Calculated properties

## Ti2NbGaB4 (space group P3m1, trigonal)
PBE results
magnetic moment: 0.00 μB per atom

## LiCa2N (space group P-3m1)
r²SCAN results
magnetic moment: 0.00 μB per atom

## KYS2 (space group R-3m, rhombohedral)
PBE results
magnetic moment: 0.00 μB per atom

## Hg2P2Se6 (space group P-1, triclinic)
r²SCAN+rVV10 results
magnetic moment: 0.00 μB per atom

## Sc2TeO6 (space group P312)
HSE06 results
magnetic moment: 0.00 μB per atom

## SiP2OF2 (space group P1, triclinic)
r²SCAN+rVV10 results
magnetic moment: 0.00 μB per atom

## gamma′-Cu3Al
r²SCAN results
magnetic moment: 0.00 μB per atom

## SrTaO3F (space group Cmc21, orthorhombic)
r²SCAN results
magnetic moment: 0.00 μB per atom